trigonal Ba3MnTa2O9 (space group P-3m1) by r2SCAN+U => net magnetic moment 0.00 μB per atom
tetragonal La5Si3N (space group I4/mcm) by r2SCAN meta-GGA => net magnetic moment 0.19 μB per atom
monoclinic Fe5Ge3 (space group C2/c) by r2SCAN meta-GGA => net magnetic moment 1.53 μB per atom [lab value: Fe5Ge3 (B8_2, P63/mmc): saturation moment per atom = 1 μB (0 K)]
monoclinic Pu2O5 (space group C2/c) by r2SCAN+U => net magnetic moment 0.00 μB per atom